First-principles data

r2SCAN predicts that YScPd4Zn2 [R-3m, No. 166] has a formation energy of -0.76 eV/atom.
r2SCAN gives LaNiRh2 [R-3m] a formation energy of -0.51 eV/atom.
r2SCAN+rVV10 predicts that Cs2SrU2S7 [I4/mmm, No. 139] has a formation energy of -1.74 eV/atom.
r2SCAN predicts that La2Ir3AgAs4 [P-4m2, No. 115] has a formation energy of -0.82 eV/atom.
r2SCAN predicts that Ba6Sr3Zn [P21/m, No. 11] has a formation energy of 0.01 eV/atom.
r2SCAN+rVV10 predicts that LiAcNI [R3m, No. 160] has a formation energy of -1.33 eV/atom.
r2SCAN+rVV10 predicts that Rb2SrSnBr6 [P21/c] has a formation energy of -1.77 eV/atom.
r2SCAN gives TbRh2Ge2 [I4/mmm] a formation energy of -0.97 eV/atom.
r2SCAN+rVV10 gives Tl3Cu2PaS6 [C2/m, No. 12] a formation energy of -0.73 eV/atom.
r2SCAN predicts that ReSi2O3(PO4)3 [P-1, No. 2] has a formation energy of -2.37 eV/atom.
r2SCAN+U gives Ba2NpCmO6 [C2/m, No. 12] a formation energy of -3.38 eV/atom.
r2SCAN gives NdYS3 [Pnma, No. 62] a formation energy of -2.40 eV/atom.
r2SCAN predicts that SrMnS2 [Cmcm, No. 63] has a formation energy of -1.76 eV/atom.
r2SCAN gives WGeAs [C2/m, No. 12] a formation energy of -0.01 eV/atom.
r2SCAN predicts that NaCm(SeO4)2 [P-1] has a formation energy of -1.62 eV/atom.
r2SCAN+rVV10 gives CsZnScTe2Se [Cmcm, No. 63] a formation energy of -1.31 eV/atom.
r2SCAN gives ScHf2Fe4Si4 [C2/m, No. 12] a formation energy of -0.60 eV/atom.
r2SCAN+rVV10 gives K3Ce2MgS6 [C2/m, No. 12] a formation energy of -1.91 eV/atom.
r2SCAN+rVV10 gives KSrLaBr6 [P-31c, No. 163] a formation energy of -2.21 eV/atom.
r2SCAN gives La8Mg3Co2 [C2/m] a formation energy of 0.00 eV/atom.
r2SCAN predicts that LaSc5Ag4 [P4/mmm, No. 123] has a formation energy of -0.19 eV/atom.
r2SCAN gives WNiPt6 [I4/mmm, No. 139] a formation energy of -0.18 eV/atom.
r2SCAN+U predicts that Ac2MgMnO6 [Fm-3m, No. 225] has a formation energy of -3.21 eV/atom.
r2SCAN predicts that SrY3Ir8 [R3m, No. 160] has a formation energy of -0.73 eV/atom.